Simulation summary

| formula | symmetry | method | formation energy [eV per atom] |
|---|---|---|---|
| TlGeSbI6 | P312 | DFT (PBEsol) | -0.6 |
| SnV3C2 | P63/mmc | HSE06 hybrid DFT | -0.5 |
| ordered In0.5Ga0.5Sb | R3m | SevenNet-l3i5 (machine-learned potential) | -0.1 |
| In4AlAs2Sb3 | Cm | MACE-MPA-0+D3(BJ) (machine-learned potential) | -0.1 |
| SnInRhRu | F-43m | RPA@r2SCAN | -0.3 |
| InSb2GaAlAs5 | Cm | DFT-LDA | 0.0 |
| H5NCl2 | Imm2 | r2SCAN+D3(BJ) | -0.7 |
| ordered GeS0.2Se0.6Te0.2 | R3m | DFT-LDA | -0.2 |